Calculated properties

PET-MAD-S 1.6 (machine-learned potential) run on monoclinic AlIn₂B₂As₅ (space group Cm, #8) finished: bulk modulus B0 = 78 GPa
r2SCAN+D3(BJ) run on tetragonal BaCaW₂S₈ (space group I-4, #82) finished: heat of formation = -1.21 eV per atom